DFT results

Calculations on the (110) surface of Ga2S3 in Imm2 with r2SCAN yield a surface energy of 0.5 J/m².
Calculations on the (10-10) surface plane of Li2AgSc3S6 in P31m with r2SCAN yield a surface energy of 0.7 J/m².
With r2SCAN, we obtain for the (100) surface plane of Li2CaMgAl2N4 in Pc (remark: may be polar) a surface energy of 1.5 J/m².
Calculations on the (10-10) surface of Zr4SnC3 in P63/mmc with PBEsol yield a surface energy of 2.1 J/m².
With r2SCAN+rVV10, we obtain for the (201) surface of Ir2TeS3 in Pnma (remark: may be polar) a surface energy of 1.0 J/m².
Calculations on the (100) surface plane of ordered spinel Li2MgMn3O8 with r2SCAN yield a surface energy of 1.3 J/m².
Calculations on the (10-1) surface plane of Na2Cu(SO4)2 in C2/m with r2SCAN+U yield a surface energy of 0.3 J/m².
Calculations on the (110) surface plane of beta-rhenium dioxide with r2SCAN yield a surface energy of 1.7 J/m².
With r2SCAN, we obtain for the (203) surface of Li5Ag5Sc6In4O20 in C2/m (remark: may be polar) a surface energy of 1.1 J/m².
With r2SCAN, we obtain for the (001) surface plane of Fe3Ni5Si in P4/mmm a surface energy of 2.2 J/m².
Calculations on the (11-23) surface plane of W9C4 in R32 with r2SCAN yield a surface energy of 3.1 J/m².
With r2SCAN, we obtain for the (0001) surface of CsNb12C6O6 in P-31m a surface energy of 0.3 J/m².
Calculations on the (001) surface plane of CaGaAlO4 in Imma with r2SCAN yield a surface energy of 0.7 J/m².
Calculations on the (0001) surface plane of Ti2AgC in P-3m1 with r2SCAN yield a surface energy of 0.8 J/m².
With r2SCAN+rVV10, we obtain for the (210) surface of Ba4GeP4 in P-43n (remark: may be polar) a surface energy of 0.8 J/m².
With r2SCAN, we obtain for the (010) surface of Bi3HfTiTa11O36 in P1 a surface energy of 0.9 J/m².
Calculations on the (001) surface of RbCa2Cl5 in C2/m (another cut) with r2SCAN+rVV10 yield a surface energy of 0.2 J/m².
With r2SCAN, we obtain for the (02-21) surface plane of Y3Ag2Al7 in R-3m a surface energy of 1.3 J/m².
With r2SCAN+rVV10, we obtain for the (112) surface plane of Cu2BeSnTe4 in I-4 (remark: may be polar) a surface energy of 0.5 J/m².
With r2SCAN+rVV10, we obtain for the (10-14) surface plane of CsNdSe2 in R-3m a surface energy of 0.4 J/m².
With r2SCAN, we obtain for the (110) surface of Cd23PtSe24 in Cm a surface energy of 0.3 J/m².
With r2SCAN+rVV10, we obtain for the (1-11) surface plane of Ba7Bi2Te4 in P1 a surface energy of 0.5 J/m².
With r2SCAN, we obtain for the (11-20) surface plane of AlB2-type zirconium diboride in P6/mmm a surface energy of 3.6 J/m².
Calculations on the (410) surface plane of Zr5Pt2In4 in Pnma with r2SCAN yield a surface energy of 1.6 J/m².